Computed values

PtNiAl2 (P4/mmm, #123) / SCAN (remark: doubtful: it includes the strain energy of another functional's geometry) / relative energy vs. the Fm-3m polymorph: 56.49 meV atom⁻¹